Within r²SCAN, the Ti3AlO (110) surface (Cmcm) (5.8 Å film) is found to have a surface energy of 2.15 J/m^2.

ordered ReS0.5Se1.5 (P-1) was studied in PET-MAD-S 1.6+D3(BJ) (machine-learned potential), where its bulk elastic modulus equals 45 GPa.

Within r²SCAN, the Bi3InSe6 (010) surface (P2_1/m) (6.2 Å film) is found to have an ionisation energy of 5.71 eV.

the TiVMo2N4 (11-20) surface (P3m1) (5.6 Å film) was studied in EV93, where its E_vac − EF equals 3.24 eV.

Within GGA-PBEsol, Y3Sc2AlIn2N8 (P2/m) is found to have a bulk elastic modulus of 177 GPa.

Within rev-vdW-DF2, Al8C3N4 (R-3m) is found to have a DOS near EF (about ±0.4 eV) of 0.090 states/eV per atom.

Within r2SCAN+rVV10, a neutral H vacancy (2-fold site) in BaCa2Ti2H14 (I4/mmm) (38-atom cell) (remark: doubtful) is found to have a theoretical largest gap near EF of 1.039 eV.

Within HSE06, the Li(Zn) defect in YRh2Zn3 (P6/mmm) (1 in 18) is found to have a substitution energy E_sub of 0.58 eV.

Within r2SCAN+D3(BJ), the V(Nb)^{×} defect (site 1 of 2) in Nb6C3N (R3) (40-atom cell, from the pure elements) is found to have an energy of formation of 4.61 eV.

The Al(Mg) defect in Mg2Pt (I4/mcm) (1 in 16) was studied in HSEsol, where its DOS near EF (about ±0.4 eV) equals 0.279 states/eV per atom.

The V(Sb)^{×} defect in ordered Hf0.5Zr0.5Sb0.5As0.5 (P6_3mc) (32-atom cell, from the pure elements) was studied in r²SCAN, where its energy of formation equals 3.79 eV.

Within GGA-PBEsol, MoPt3Ni3 (P63/m) is found to have a lowest Γ-point phonon frequency excluding acoustic modes (imaginary reported as negative) of 76.65 cm^-1.

the La3PAs2 (001) surface (Immm) (6.4 Å film) was studied in r²SCAN, where its surface energy equals 1.28 J/m^2.

the Ni2Cu13 (001) surface (P-1) (13.9 Å film) was studied in HISS, where its DOS near EF (about ±0.2 eV) equals 0.251 states/eV per atom.

Cd substituting for Mn in CsMnTe2 (P-1) (1 in 8) was studied in HSE06, where its theoretical largest gap near EF equals 0.591 eV, its theoretical highest occupied to lowest unoccupied eigenvalue gap equals 0.000 eV, its total spin magnetic moment of the cell equals 3 μ_B and its largest atomic spin magnetic moment equals 4.230 μ_B.

Ta9Nb2 (C2/m) was studied in GGA-PBEsol, where its DOS near EF (about ±0.4 eV) equals 1.329 states/eV per atom, its Hill shear modulus equals 67.17 GPa, its E_VRH equals 181.5 GPa, its Poisson's ratio (Voigt–Reuss–Hill average) equals 0.351, its vL (polycrystal) equals 4.343 km s⁻¹ and its transverse sound velocity vt of the polycrystalline aggregate equals 2.080 km s⁻¹.

Co3Cu3Te8 (R-3m) was studied in r²SCAN, where its a equals 7.567 angstrom and its unit-cell parameter c equals 19.00 angstrom.

Within r²SCAN, Te substituting for Se in Sc4Sb3Se (Pmm2) (1 in 4) is found to have a DOS near EF (about ±0.4 eV) of 0.376 states/eV per atom.

A neutral Al interstitial in Sr4Mg3Al (P4/mmm) (32-atom cell, from the pure elements) was studied in GGA-PBEsol, where its energy of formation equals 1.12 eV.

A neutral W vacancy (site 3 of 3) in VW3Se8 (Pmm2) (24-atom cell, from the pure elements) was studied in MACE-MPA-0 (machine-learned potential) (remark: doubtful: it includes the strain energy of another functional's geometry), where its energy of formation equals 2.87 eV.

Y3PdAg2 (P-3m1) was studied in MACE-MPA-0 (machine-learned potential), where its lowest Γ-point phonon frequency excluding acoustic modes (imaginary reported as negative) equals 45.44 cm^-1.

Within HSE06, a neutral Zr interstitial in Hf3ZrN2 (P-3m1) (36-atom cell) is found to have a DOS near EF (about ±0.4 eV) of 0.367 states/eV per atom.

Within r2SCAN+SOC, Si substituting for Mo in Mo (Im-3m) (1 in 32) (remark: doubtful) is found to have a substitution energy E_sub of -0.56 eV.

Within GGA-PBEsol, Mn2AgAuCu2Al2 (P-4m2) (remark: doubtful) is found to have a DOS near EF (about ±0.4 eV) of 0.353 states/eV per atom and a spin polarization near the Fermi level of -20.33 %.

Within HISS, the Cu(Si) defect in thortveitite-type In2Si2O7 (1 in 6) is found to have a theoretical highest occupied to lowest unoccupied eigenvalue gap of 2.242 eV, a total spin magnetic moment of the cell of 3 μ_B and a largest atomic spin magnetic moment of 1.172 μ_B.

Within r²SCAN, a neutral O interstitial in CuAl5 (P-3m1) (24-atom cell, Cu-rich) (remark: doubtful) is found to have an energy of formation of -3.83 eV.

The Au(Pd) defect (site 2 of 3) in Ba2Pd4ZnAs3 (P-4m2) (1 in 16) was studied in optB88-vdW (remark: doubtful: it includes the strain energy of another functional's geometry), where its substitution energy E_sub equals 0.27 eV.

The Mo(Y)^{×} defect (site 1 of 2) in Y2SiMoO8 (C2) (24-atom cell) was studied in GGA-PBEsol (remark: doubtful: it relaxed to a cell whose proportions differ from the given one's by over 8%), where its total spin magnetic moment of the cell equals 3 μ_B and its largest atomic spin magnetic moment equals 1.759 μ_B.

Within PBEsol+DMFT, W2MoVTe8 (Imm2) is found to have a largest persistent d-electron local moment in the paramagnet of 0.647 μ_B and a highest instantaneous on-site magnetic moment of the d electrons of 2.005 μ_B.

Within HSE06, the I(Se) defect (5-fold site) in KZrSe2F (P2_1/m) (1 in 16) (remark: doubtful: it includes the strain energy of another functional's geometry) is found to have a substitution energy E_sub of 0.66 eV.

Within HSE06, the TiCu8 (110) surface (I4/mmm) (10.9 Å film) (remark: doubtful: it includes the strain energy of another functional's geometry) is found to have a surface energy of 1.24 J/m^2.

SrCaIr4In4 (Cmmm) was studied in PET-OMAD-S (machine-learned potential), where its transverse sound velocity vt of the polycrystalline aggregate equals 1.558 km s⁻¹ and its Debye temperature from elastic constants equals 188.2 K.